Cd2PbCl6 (space group P-31m, no. 162) by r2SCAN+rVV10 → mass per unit volume 4.42 g/cc, decomposition energy (negative if stable) 25 meV/atom, atomization energy per atom 2.93 eV atom⁻¹
LiBH4 (space group Ama2) by r2SCAN (remark: the crystal is unstable) → reaction energy for H2 evolution 0.53 eV per molecule
MoZrN2(011) surface (space group Pnma, no. 62) by r2SCAN → specific surface energy 2.14 J/m²
spinel CoFe2O4 (space group Fd-3m) by the RPA on the spins' coupling (on r2SCAN+U's orbitals) → RPA ferromagnetic stabilization energy -86 meV per magnetic atom, RPA superexchange coupling across one anion -10.7 meV
α-gallium oxide by r2SCAN → mass per unit volume 6.46 g/cc, decomposition energy (negative if stable) 18 meV/atom, atomization energy per atom 4.91 eV atom⁻¹ [lab value: density = 6.44 g/cm³ (alpha); Ga2O3 (C2/m): cohesive energy = 4.94 eV per atom (heats of formation)]
Y5Al3C4 (space group C2/m), (10-2) surface by r2SCAN → specific surface energy 1.25 J/m²
PbS3 (space group Aea2, no. 41) by AFQMC on cohesion (against r2SCAN+rVV10) → AFQMC correction to the cohesive energy -0.01 eV atom⁻¹
Cu2GeTeS2 (space group Cc, no. 9) by r2SCAN → B0 71 GPa